{"formula": "SrAl2O4", "sg": "C2", "case": "(100) surface, ending in Al2O2 over O, from the bulk band edges", "xc": "HSE06", "ionisation energy [eV]": 8.1}
{"formula": "Ge(SeO3)2", "sg": "P21/c", "case": "(001) face, O-terminated, with Se beneath, from the bulk band edges", "xc": "r2SCAN", "ionisation energy [eV]": 7.4}
{"formula": "ZnTa2O6", "sg": "Imm2", "case": "(100) surface, ending in 2 O over ZnTa2O2, from the bulk band edges", "xc": "r2SCAN", "ionisation energy [eV]": 7.3}
{"formula": "Ca3Fe3N5", "sg": "P-1", "case": "(10-1) face, Ca-terminated, with Fe beneath, from the bulk band edges", "xc": "r2SCAN", "ionisation energy [eV]": 2.5}